Simulation summary

Calculations on Ba₂Bi₂TiNb₂O₁₂ (space group Fmm2) with HSE06 yield a ΔE_f of -2.54 eV atom⁻¹.

Calculations on Ca₃Ga₂Si₃O₁₂ (space group Ia3̄d) with DD-r2SCANH with spin-orbit coupling yield an E_g^dir − E_g (DD-r2SCANH) of 0.00 eV.

With r2SCAN, we obtain for In₄Te₂S (space group P2₁2₁2) (temperature: 300, doping: 19) a Fermi surface complexity factor at an electron concentration of 10¹⁹ cm⁻³ and 300 K of 0.9, a ratio of the maximum n-type power factor along the best axis to the worst-axis power factor at the same carrier concentration and 300 K of 1.4, a N_v*K* (p-type, 10¹⁹ cm⁻³, 300 K) of 1.1 and a best-to-worst-axis S²σ ratio at 300 K, at the hole concentration that maximizes the best-axis S²σ of 2.4.

Calculations on ordered MgHg₀.₂₅Cd₀.₇₅ZnAs₂ (space group I4₁) with r2SCAN yield a net magnetization of 0.00 μ_B/atom.